Calculated properties

AK13 run on K₂LiNaTe₂ (P4̄m2) finished: electron effective mass = 0.68 mₑ